the reaction CF3CHO* → CF3CO* + H* on Ru(0001) by rev-vdW-DF2 (remark: this method missed its lab check) => activation barrier from the adsorbed reactant 0.24 eV, energy of the transition state relative to the gas-phase reactant -1.35 eV
surface reaction MoCl2_ads → MoCl_ads + Cl_ads on single-crystal Mo(111) by optB88-vdW//rev-vdW-DF2 (remark: the same calculation in rev-vdW-DF2 missed its lab check) => activation barrier from the adsorbed reactant 0.24 eV
the reaction N2H4* → NH2NH* + H* on Ni(111) by optB88-vdW//rev-vdW-DF2 (remark: the same calculation in rev-vdW-DF2 missed its lab check) => activation barrier from the adsorbed reactant 0.96 eV, energy of the transition state relative to the gas-phase reactant -0.32 eV
dissociation of adsorbed SiBr3I into SiBr3* and I* on Si-terminated NbSi2(10-12) by rev-vdW-DF2 (remark: this method missed its lab check) => activation barrier from the adsorbed reactant 0.09 eV, energy of the transition state relative to the gas-phase reactant -0.60 eV